Calculated properties

ruthenium tetracarbonyl (RuC4O4) in Ibam, No. 72, B at the C position (site 1 of 2), substitution level 1/16 by r2SCAN+rVV10 => substitution energy E_sub -0.1 eV
ScTe in P63/mmc, Mn substituting for Sc, 1 in 16 by SevenNet-l3i5 (machine-learned potential) => substitution energy E_sub 1.5 eV
Ti2In in I4/mmm, No. 139, Zr at the Ti position, substitution level 1/18 by PET-OMat-S (machine-learned potential) => substitution energy E_sub 0.2 eV
Nb6Al7 in R-3m, No. 166, Co at the Al position (6-fold site), substitution level 1/28 by PBEsol => substitution energy E_sub -0.9 eV
alpha-TeO2 in P41212, Br substituting for O, 1 in 16 by PBEsol => substitution energy E_sub 3.1 eV
Ru3PtPd2Si3 in Pm, No. 6, Zn at the Pt position, substitution level 1/4 by BEEF-vdW (remark: doubtful: it includes the strain energy of another functional's geometry) => substitution energy E_sub 1.0 eV
In5GaP3Sb3 in P3m1, No. 156, Bi at the Sb position (site 1 of 3), substitution level 1/9 by mBEEF (remark: doubtful: it includes the strain energy of another functional's geometry) => substitution energy E_sub 0.4 eV
silver bismuth telluride (AgBiTe2) in R-3m, No. 166, I at the Te position, substitution level 1/14 by r2SCAN => substitution energy E_sub 0.0 eV
cadmium diarsenide (CdAs2) in I4_122, No. 98, Bi at the Cd position, substitution level 1/8 by PBEsol => substitution energy E_sub 1.2 eV
tantalum arsenide (TaAs) in I4_1md, No. 109, Ca at the Ta position, substitution level 1/18 by r2SCAN => substitution energy E_sub 1.1 eV
Be5Zn5S8Te2 in Cm, No. 8, Cu at the Zn position (site 3 of 5), substitution level 1/10 by r2SCAN+D4 => substitution energy E_sub 1.0 eV
TlIn4I5 in C2/m, No. 12, Pb at the In position (site 2 of 2), substitution level 1/12 by r2SCAN+rVV10 (remark: doubtful) => substitution energy E_sub 0.9 eV
Pt3In4 in R-3m, Cd substituting for In (7-fold site), 1 in 16 by HSE06 => substitution energy E_sub 0.4 eV
CaAgTaS4 in Cmcm, Na substituting for Ca, 1 in 4 by HSE06 (remark: doubtful: it includes the strain energy of another functional's geometry) => substitution energy E_sub 3.6 eV
B5P2As2Sb in Imm2, No. 44, C at the B position (next to 2 As and 2 Sb), substitution level 1/25 by r2SCAN (remark: doubtful) => substitution energy E_sub 2.5 eV
AgAlO2 in Pna21, In substituting for Al, 1 in 8 by revTPSS (remark: doubtful: it includes the strain energy of another functional's geometry) => substitution energy E_sub 4.7 eV